First-principles data

PBEsol run on cubic CaPt4Ag (F-43m), Cd dopant on an Ag site (CdAg), sublattice concentration 1/8 finished: ΔE_sub = -0.6 eV
r2SCAN run on cubic Ce3AlC (Pm-3m), Sn dopant on an Al site (SnAl), sublattice concentration 1/8 (remark: doubtful) finished: ΔE_sub = -1.5 eV
MS0 run on hexagonal Ba3ZrRu2O9 (P63/mmc), Cr dopant on a Ru site (CrRu), sublattice concentration 1/4 (remark: doubtful: it includes the strain energy of another functional's geometry) finished: ΔE_sub = -3.0 eV
HSE06 run on tetragonal Ba2IrAgN (P4/mmm), C dopant on a N site (CN), sublattice concentration 1/6 finished: ΔE_sub = 1.2 eV
PBEsol run on rhombohedral HfNb3WC5 (R3m), vanadium dopant on a Hf site, sublattice concentration 1/4 (remark: doubtful: the cells may differ in a second way, such as a distortion that only some of them made, so their differences needn't come from the stated change) finished: ΔE_sub = 1.6 eV
LDA run on monoclinic InGa3Sb4 (Pm), Sn dopant on a Ga site (SnGa) (site 2 of 3), sublattice concentration 1/12 (remark: doubtful: it includes the strain energy of another functional's geometry) finished: ΔE_sub = 0.7 eV
MACE-MPA-0 (machine-learned potential) run on tetragonal Au7AgIn2Sb2 (I4/mmm), P dopant on a Sb site (PSb), sublattice concentration 1/4 finished: ΔE_sub = 0.9 eV
PET-OMAD-S (machine-learned potential) run on tetragonal Ta8V (I4/mmm), Hf dopant on a Ta site (Hf(Ta)) (14-fold site), sublattice concentration 1/24 finished: ΔE_sub = 0.3 eV
PET-MAD-S 1.6 (machine-learned potential) run on orthorhombic Ta5B2Ge (Fmmm), Hf dopant on a Ta site (HfTa) (4-fold site), sublattice concentration 1/20 finished: ΔE_sub = 0.7 eV
r2SCAN run on hexagonal La5Pb3C (P63/mcm), N dopant on a C site (NC), sublattice concentration 1/4 finished: ΔE_sub = -2.6 eV
MACE-MPA-0 (machine-learned potential) run on Nb3Au (P4/mmm), Cd substituting for Au, 1 in 8 finished: ΔE_sub = 0.7 eV
MACE-MPA-0 (machine-learned potential) run on Rh3Ga5 (P-1), Al substituting for Ga (site 2 of 5), 1 in 20 finished: ΔE_sub = -0.5 eV
HSE06 run on tetragonal Sc8GeAs5 (I-4), Nb dopant on a Sc site (NbSc) (site 2 of 2), sublattice concentration 1/16 finished: ΔE_sub = 1.0 eV
PBEsol run on beta-diniobium carbide, B dopant on a C site (BC) (site 2 of 2), sublattice concentration 1/9 finished: ΔE_sub = 0.9 eV
rSCAN run on monoclinic Bi3AsSe3 (P21/m), Cl dopant on a Se site (ClSe) (site 1 of 3), sublattice concentration 1/12 (remark: doubtful: it includes the strain energy of another functional's geometry) finished: ΔE_sub = -0.7 eV
mBEEF run on trigonal Hf2TiS4Se2 (P-3m1), Br dopant on a Se site (BrSe), sublattice concentration 1/8 (remark: doubtful: it includes the strain energy of another functional's geometry) finished: ΔE_sub = 0.0 eV
LDA run on rhombohedral Na2AgSbCl6 (R3), Mn dopant on an Ag site (MnAg), sublattice concentration 1/4 (remark: doubtful: it includes the strain energy of another functional's geometry) finished: ΔE_sub = 0.2 eV
PET-OMAD-S (machine-learned potential) run on monoclinic In3GaS4Te2 (Cm), N dopant on a S site (NS) (site 4 of 4), sublattice concentration 1/12 finished: ΔE_sub = 2.8 eV
HSE06 run on tetragonal Ge4SiC (I-4m2), Sb dopant on a Ge site (SbGe) (next to 2 C and 2 Ge), sublattice concentration 1/20 finished: ΔE_sub = 0.9 eV
MACE-MPA-0 (machine-learned potential) run on trigonal Co2AlSi2 (P-3m1), Ag dopant on a Co site (AgCo), sublattice concentration 1/12 finished: ΔE_sub = 2.5 eV
PBEsol run on rhombohedral ZnInPS (R3m), Ga dopant on a Zn site (GaZn), sublattice concentration 1/7 finished: ΔE_sub = 1.1 eV
r2SCAN+SOC run on hexagonal La2IrGe3 (P6/mmm), Ba dopant on a La site (BaLa) (next to 12 Ge), sublattice concentration 1/8 finished: ΔE_sub = 1.1 eV
r2SCAN run on SrCuAl2 (R-3m), Zr substituting for Sr, 1 in 8 finished: ΔE_sub = 0.7 eV
PET-OMat-S (machine-learned potential) run on monoclinic TaNb2N3 (P21/m), H dopant on a N site (HN) (next to 2 Nb and 4 Ta), sublattice concentration 1/12 finished: ΔE_sub = 2.2 eV
HSE06 run on LN-type zinc metastannate, Pd dopant on a Sn site (PdSn), sublattice concentration 1/8 finished: ΔE_sub = 4.5 eV
PBEsol run on tetragonal RhHg2 (P4/mmm), Zn dopant on a Hg site (ZnHg), sublattice concentration 1/16 finished: ΔE_sub = -0.1 eV
PBEsol run on tetragonal CaRh2GaSi (P4/nmm), Cu dopant on a Ga site (CuGa), sublattice concentration 1/6 (remark: doubtful: it relaxed to a cell whose proportions differ from the given one's by over 8%) finished: ΔE_sub = 1.1 eV
LDA run on tetragonal Sc5SbTe4 (I4/m), Br dopant on a Te site (BrTe), sublattice concentration 1/12 (remark: doubtful: it includes the strain energy of another functional's geometry) finished: ΔE_sub = 0.2 eV
MACE-MPA-0 (machine-learned potential) run on AgInSeTe (R3m), S substituting for Te, 1 in 7 finished: ΔE_sub = -0.3 eV
HSE06 run on Cr3Si-type Mo3Sn, Mn dopant on a Mo site (MnMo), sublattice concentration 1/24 (remark: doubtful: it includes the strain energy of another functional's geometry) finished: ΔE_sub = 0.5 eV
r2SCAN+SOC run on Zr6CoIn2 (P-62m), Sc substituting for Zr (13-fold site), 1 in 18 finished: ΔE_sub = -0.2 eV
HSE06 run on HfRuGe (Cc), As substituting for Ge (next to 3 Hf and 6 Ru), 1 in 12 finished: ΔE_sub = -0.2 eV